First-principles data

Crystal & Space group & measured & Method & Remark & Formation energy [eV per atom] \\
\hline
tetragonal YMnSi & No. 129 & - & r2SCAN & doubtful: it includes the strain energy of another functional's geometry & -0.6 \\
orthorhombic ordered SrZrS0.5Se2.5 & No. 38 & - & SevenNet-l3i5 (machine-learned potential) & - & -1.5 \\
cubic niobium(III) nitride & No. 225 & NbN (ε, hexagonal, P63/mmc): formation enthalpy = -236.6 kJ/mol & PBEsol & - & -1.2 \\
HfTi2O6 & C2 & - & r2SCAN & doubtful: it includes the strain energy of another functional's geometry & -3.3 \\
rhombohedral In5Sn & No. 155 & - & TPSS & doubtful: it includes the strain energy of another functional's geometry & 0.0 \\
GeNbCSn & Pmm2 & - & LDA & doubtful: it includes the strain energy of another functional's geometry & 0.6 \\
rhombohedral AsGaSe2Te & No. 160 & - & MACE-MPA-0 (machine-learned potential) & doubtful: it includes the strain energy of another functional's geometry & -0.2 \\
hexagonal InNbC2 & No. 186 & - & PBE & - & 0.5 \\
orthorhombic FeRuP & No. 38 & - & MACE-MPA-0 (machine-learned potential) & - & -0.4 \\
tetragonal CaSn2Pb & No. 123 & - & PBE & - & -0.4 \\
trigonal Ga2CO & No. 156 & - & SevenNet-0 (machine-learned potential) & - & -0.5 \\
orthorhombic InB2N2P & No. 38 & - & LDA & doubtful: it includes the strain energy of another functional's geometry & -0.1 \\
orthorhombic ordered SnS0.5Se0.5 & No. 26 & - & r2SCAN+rVV10 & doubtful: it includes the strain energy of another functional's geometry & -0.5 \\
rhombohedral Cu3Au3Sn2 & No. 166 & - & PBEsol & - & 0.0 \\
rhombohedral Rh2Pt & No. 155 & - & MACE-MPA-0 (machine-learned potential) & - & 0.0 \\
tetragonal SrGd2Se4 & No. 122 & - & PBE+U & - & -2.2 \\